DFT results

The Mo_Ga defect in wurtzite gallium mononitride (P6_3mc) (defect charge +1, total spin 1, approximate point group C3v) was studied in DD-PBE0 on HSE06 geometries, where its summed spin population Σρ(Ga) equals 0.15 electrons, its summed spin population Σρ(Mo) equals 1.54 electrons and its summed spin population Σρ(N) equals 0.31 electrons.
K on Ga's site in beta-Ga2O3 (C2/m) (charge +1, spin 3/2, on the Ga site with 4 O at a mean 1.84 Å, about C1 symmetry) was studied in HSE06 (remark: a lower, rearranged state exists), where its summed spin population Σρ(Ga) equals -0.06 electrons, its summed spin population Σρ(K) equals 0.05 electrons and its summed spin population Σρ(O) equals 3.01 electrons.
Within DD-PBE0 on HSE06 geometries, the Hf_Ga defect in zinc-blende gallium monophosphide (0 charge state, total spin 1/2, near-D_2 geometry) is found to have a summed spin population Σρ(Ga) of 0.20 electrons, a summed spin population Σρ(Hf) of 0.52 electrons and a summed spin population Σρ(P) of 0.27 electrons.
The (W_In–Mg_Zn) defect complex in indium gallium zinc oxide (P2/m) (ordered rows of Ga and Zn, +2 charge state, total spin 1/2, at the In site 6-fold coordinated by O (average 2.19 Å), near-C1 symmetry) was studied in HSE06 (remark: sensitive to the k-mesh), where its summed spin population Σρ(Ga) equals 0.01 electrons, its summed spin population Σρ(In) equals 0.03 electrons, its summed spin population Σρ(Mg) equals 0.00 electrons, its summed spin population Σρ(O) equals 0.19 electrons, its summed spin population Σρ(W) equals 0.76 electrons and its summed spin population Σρ(Zn) equals 0.00 electrons.